Computed values

Cs₂SnF₆ (cesium hexafluorostannate) [P3̄m1, trigonal] / HSE06 hybrid DFT / magnetic moment: 0.00 μB/atom